Within r2SCAN meta-GGA, Co4 Hf1 In4 Pt4 Zr3 (P-43m, No. 215) is found to have a formation energy from the elements of -0.67 eV per atom.